Calculated properties

We ran r²SCAN+rVV10 on cubic GeTe (100) covered by TaN (11-20) [P-62m] and found that its interface dipole is 0.43 eV.
We ran r²SCAN+rVV10 on a Mo0.5W0.5Se2/BiITe heterobilayer and found that its interface dipole is 0.004 eV.
We ran r²SCAN+rVV10 on P-43m Cu3VS4(110) on Pm-3m LaAlO3(110) and found that its interface dipole is 1.46 eV.
We ran r²SCAN+rVV10 on sillenite Bi12GeO20 (100) covered by cubic ZrN (100) and found that its interface dipole is -0.35 eV.
When GeI2 on PdS2 is calculated with r²SCAN+rVV10, the interface dipole is -0.089 eV.
When Cmcm Y3Ge4(001) on P-43m Cu3NbS4(110) is calculated with r²SCAN+rVV10, the interface dipole is -2.87 eV.
We ran r²SCAN+rVV10 on cubic GaAs (111)B covered by cubic AlP (111)A, lattice match 3 and found that its interface dipole is -0.52 eV.
When P21/c XeF4(10-2) on Cc BiScO3(010) is calculated with r²SCAN+rVV10, the interface dipole is 2.23 eV.
When I-42d ZnSnAs2(101) on I-42d AgGaSe2(101) is calculated with r²SCAN+rVV10, the interface dipole is -0.30 eV.
We ran r²SCAN+rVV10 on an InSe/PdSe2 heterobilayer and found that its interface dipole is -0.05 eV.
When trigonal SnSe2 (0001) covered by hexagonal WSe2 (0001) is calculated with r²SCAN+rVV10, the interface dipole is -0.27 eV.
We ran r²SCAN+rVV10 on tetragonal Ga2Te5 (101) covered by tetragonal NbP (001) and found that its interface dipole is -0.46 eV.
When a PtSTe/PbI2 heterobilayer is calculated with r²SCAN+rVV10, the interface dipole is 0.04 eV.
When a WSTe/PbI2 heterobilayer is calculated with r²SCAN+rVV10, the interface dipole is 0.002 eV.
When orthorhombic CoAsS (010) covered by CrB-type NiB (110) is calculated with r²SCAN+rVV10, the interface dipole is -0.20 eV.
When rock-salt LiH (100) covered by orthorhombic BaTiO3 (100) is calculated with r²SCAN+rVV10, the interface dipole is 0.39 eV.
We ran r²SCAN+rVV10 on cuprite Cu2O (110) covered by cubic NiAl (110) and found that its interface dipole is 0.76 eV.
When cubic MgAl2O4 (100) covered by cubic TbHg (100) is calculated with r²SCAN+rVV10, the interface dipole is -0.32 eV.
When Immm V3B4(001) on Fm-3m CoO(100) is calculated with r²SCAN+rVV10, the interface dipole is 0.06 eV.
When I-4 ZnAl2Te4(001) on P213 FeSi(100) is calculated with r²SCAN+rVV10, the interface dipole is 0.21 eV.
When cubic ZnGa2O4 (111) covered by trigonal GeO2 (10-10) is calculated with r²SCAN+rVV10, the interface dipole is 1.74 eV.
We ran r²SCAN+rVV10 on rhombohedral CuRhO2 (10-14) covered by orthorhombic Ni2Ge (101) and found that its interface dipole is -0.97 eV.
We ran r²SCAN+rVV10 on tetragonal AlInAs2 (001) [zincblende (100)] covered by cubic InAs (100), lattice match 4 and found that its interface dipole is -0.32 eV.
When SiO2 (001) [I-42d] covered by cubic YSb (100) is calculated with r²SCAN+rVV10, the interface dipole is -0.98 eV.